First-principles data

Compound; Functional; Shortest adsorbate-surface Ir-Ir bond length [Å]; Minimum adsorbate–surface C–Ir distance [Å]; max. Ir-C bond length (adsorbate) [Å]; d_max(C-C) within the adsorbate [Å]
Ir(CH2CHCH2)2(CH2CHCH) adsorbed on Ir(111); rev-vdW-DF2; 2.58; 2.07; 2.20; 1.49